NaNbSe2 [P63/mmc]; r2SCAN; specific isochoric heat capacity cv at T = 298 K 0.340 kJ/(kg K)
KSn(SO4)F [P-1]; r2SCAN; specific isochoric heat capacity cv at T = 298 K 0.541 kJ/(kg K)
Cd2Zn2TeSe3 [C2]; r²SCAN+rVV10; specific isochoric heat capacity cv at T = 298 K 0.266 kJ/(kg K)
LiPr2(CN2)2F3 [C2/c]; r2SCAN; specific isochoric heat capacity cv at T = 298 K 0.521 kJ/(kg K)
CuAl5Te8 [C2]; r²SCAN+rVV10; specific isochoric heat capacity cv at T = 298 K 0.266 kJ/(kg K)
KScSeS [R3m]; r2SCAN; specific isochoric heat capacity cv at T = 298 K 0.480 kJ/(kg K)
zircon-type scandium orthophosphate [I41/amd]; r2SCAN; specific isochoric heat capacity cv at T = 298 K 0.687 kJ/(kg K)
vacancy-ordered double perovskite cesium hexaiodotellurate; r²SCAN+rVV10; specific isochoric heat capacity cv at T = 298 K 0.192 kJ/(kg K)